WC run on copper(I) oxide (Cu2O) in #224 finished: calculated Eg = 0.51 eV [experimental value: band gap 2.1 eV (direct)]